Ga3Al2O10As(0001) surface [R-3] by r²SCAN+rVV10 → ionisation potential from a semi-local functional 9.66 eV, electron affinity at the semilocal level 7.00 eV
OsSn5Hf18O48 [C2] by r2SCAN → density 9.06 g/cm³, crystal binding energy relative to isolated atoms 7.06 eV atom⁻¹
maslovite (PtBiTe), (100)-oriented surface, sites: 1 by RPA, on RPBE's structures → RPA adsorption energy of H -0.29 eV
Al3Cu2Y [P6/mmm] by r2SCAN → spin polarization of the current (negative for minority spin) 0.00 %, lowest plasma frequency ωp along any direction 4.27 eV, largest principal plasma frequency 4.77 eV, resistivity–mean free path product 17.9 10⁻¹⁶ Ω m², best-axis resistivity scaling figure of merit ρ0 × λ 16.4 10⁻¹⁶ Ω m², ρλ along the worst axis 22.2 10⁻¹⁶ Ω m²
Cd7TlP16 [P1], start: r²SCAN by GW (G₀W₀@r²SCAN) → calculated band gap 0.86 eV
CdY2Se4 [Imma] by r²SCAN+rVV10 → net magnetic moment μ 0.00 μB per atom
Hf4Cs2Sb4ON [P4/mmm] by r2SCAN → modulus of rigidity 30 GPa, modulus of elasticity 73 GPa
Au2Hf2N [P-3m1] by r2SCAN → V/N 16.4 Å^3/atom
Cu2BiSbS4 [Pmn2_1] by r²SCAN+rVV10 for the defects, against the other code's G0W0 band edges → p-type pinning energy E_pin(p) − E_VBM(G₀W₀) -0.23 eV, n-type pinning energy below the G0W0 conduction band minimum 0.34 eV
WZr15O9N16(10-10) surface [R3] by r2SCAN → E_surf 1.72 J/m2
Nb2TaO3 [P4/mmm] by PBEsol → net magnetic moment μ 0.00 μB per atom
SnAlGaCdAs4 [I-4] by HSE06 → V/N 25.4 Å^3/atom
Pd16B3 [C2/c] by RPBE (remark: +1.74 eV and +2.09 eV on other faces) → ΔE(*O) − ΔE(*CO) (GGA-RPBE) 2.13 eV
AuAg31Li8F40 [P1] by r2SCAN → enthalpy of formation -1.53 eV atom⁻¹
AlZr2N [Pmmn] by r2SCAN → net magnetic moment μ 0.00 μB per atom
AlCu2Si2As3Se2 [Imm2] by HSE06 → V/N 21.3 Å^3/atom
Sc3Mg12Si [P21/m] by r2SCAN → density 2.10 g/cm³, energy relative to the most stable decomposition products 53 meV/atom, crystal binding energy relative to isolated atoms 2.42 eV atom⁻¹, D(EF) 0.48 per eV per atom
Zr4O2N3(0001) surface [P-3m1] by r2SCAN → work function φ 4.45 eV
AgCa2Sb [Fm-3m] by r²SCAN+rVV10 → V/N 26.1 Å^3/atom
MoWMg2N4 [Pbcm] by HSE06 → calculated Eg^dir 2.04 eV
Be2CuIr(110) surface [Fm-3m] by r2SCAN → work function φ 5.07 eV
MgIn10Se10S6 [R3m] by DD-r²SCANH with spin-orbit coupling → calculated band gap 1.25 eV
TiO2-II(111) surface, on: cation by r2SCAN (remark: with the H2O split) → adsorption energy E_ads of H2O on a surface metal or metalloid cation -1.47 eV, cation-site adsorption energy of H2O relative to that of NH3 -0.08 eV
LiVO2 [Cm] by r²SCAN+rVV10 → V/N 8.4 Å^3/atom
Cd14TiTe16 [P-42m] by r²SCAN+rVV10 → calculated band gap 1.22 eV
CaSnTeO6 [P312] by r2SCAN → enthalpy of formation -1.95 eV atom⁻¹
GaAl4As5 [I-4] by HSE06 → calculated band gap 2.07 eV
Ru2TaZr(110) surface [Fm-3m] by r²SCAN+rVV10 → work function φ 4.43 eV
Pt3Ni [P6_3/mmc] by r2SCAN → modulus of rigidity 64 GPa, modulus of elasticity 176 GPa
NaSbO3 [R-3c] by r2SCAN → bulk elastic modulus 162 GPa
In9KAs8Te2 [I-4m2] by r²SCAN+rVV10 → net magnetic moment μ 0.00 μB per atom
CuCrO4 [Cmcm] by r²SCAN+U+rVV10 → net magnetic moment μ 0.00 μB per atom